DFT results

Ba-alloyed SrTiO3 perovskite with 1 Ba on the Sr sublattice per 4 formula units, (110) film at +2% biaxial strain, space group Pm, pseudocubic axes a ≤ b by r²SCAN+rVV10 (remark: not checked against measurements; for one orientation of the dopants; the cell is polar, so this may be a frozen ferroelectric's response; omits the quantum motion that keeps real SrTiO3 non-polar; includes local shifts around the defects) → ionic polarization from formal charges 24.1 μC/cm²